formula & space group & system & functional & remark & static ε$_r$ & lab value \\
\hline
antifluorite Li$_2$O & - & +1.6% biaxial strain in the (110) plane & r2SCAN meta-GGA & - & 7.3 & unstrained Li2O (Fm-3m): static permittivity = 8.1 (single crystal, 298 K) \\
Ca$_3$CdO$_4$ & Pmmm, #47 & -1.5% biaxial strain in the (001) plane, other dimensions held & r²SCAN+D3(BJ)-ATM & - & 13.2 & - \\
Ba$_2$AlNbO$_6$ & Fm$\bar{3}$m, #225 & - & r2SCAN meta-GGA & - & 27.9 & - \\
Y3ScO6 & R-3 & +2% uniaxial strain along [11-20] & r2SCAN meta-GGA & - & 13.5 & - \\
ZnSF & C2, #5 & - & r2SCAN meta-GGA & - & 5.2 & - \\
Lu$_3$Y$_2$GaN$_6$ & P$\bar{6}$m2, #187 & - & DFT (PBEsol) & doubtful & 55.6 & - \\
YWN3 & R3c & -3% uniaxial strain along [11-20], other dimensions held & DFT (PBEsol) & - & 77.2 & - \\
ZnScInSSe3 & P1 & - & DFT (PBEsol) & - & 10.6 & - \\
ZnZrO$_3$ & R$\bar{3}$, #148 & - & DFT (PBEsol) & - & 22.8 & - \\
YScSb$_2$O$_8$ & I$\bar{4}$m2, #119 & - & DFT (PBEsol) & - & 17.3 & - \\
RbSbO$_2$ & C2/c, #15 & - & r²SCAN+D3(BJ) & - & 9.1 & - \\
SrCaZrPbO6 & R3 & - & DFT (PBEsol) & - & 21.9 & - \\
PbZrO$_3$ & P2$_1$/m, #11 & at 16 GPa & r2SCAN meta-GGA & - & 23.2 & PbZrO3 (Pbam) at ambient pressure: static permittivity = 200 \\
Rb5K3S4 & Pm & - & DFT (PBEsol) & - & 9.3 & - \\
CsCdCl$_2$Br & P4/mmm, #123 & - & r²SCAN+D4 & - & 10.9 & - \\
CsLi2Sb & Pmmn & - & r2SCAN meta-GGA & doubtful & 10.6 & - \\